DFT results

## TaScFeO5 (#14)
r2SCAN+U results
formation energy: -3.02 eV/atom

## Mo3SnSiN5 (#2)
r2SCAN+rVV10 results
formation energy: -0.74 eV/atom

## RhMn2Ti (#129)
r²SCAN results
formation energy: -0.37 eV/atom

## Ga2MoO6 (Pbcn)
r²SCAN results
formation energy: -1.98 eV/atom

## V2P (#38)
r²SCAN results
formation energy: -0.86 eV/atom

## Sn3Pb5TiRb2Cs10S4 (#11)
r2SCAN+rVV10 results
formation energy: -0.80 eV/atom

## ZrNi2ZnO5 (#143)
r2SCAN+U results
formation energy: -2.12 eV/atom

## CaF2 (#224)
r²SCAN results
formation energy: -3.87 eV/atom
measured: CaF2 (fluorite, Fm-3m): formation enthalpy = -4.2369 eV/atom (298 K)

## Fe5B12N12Se5 (#2)
r²SCAN results
formation energy: -1.07 eV/atom

## InCuCo2MnSi (#99)
r²SCAN results
formation energy: -0.17 eV/atom

## Y3S5 (#14)
r2SCAN+rVV10 results
formation energy: -2.24 eV/atom

## FeCoLi4S4 (#156)
r²SCAN results
formation energy: -1.06 eV/atom

## CaFe2C4O12 (#148)
r2SCAN+U results
formation energy: -1.79 eV/atom

## Nb5N4 (#150)
r²SCAN results
formation energy: -1.20 eV/atom

## Au5MoP4 (#123)
r2SCAN+rVV10 results
formation energy: -0.01 eV/atom

## Al2Mn5Si3 (#123)
r²SCAN results
formation energy: -0.10 eV/atom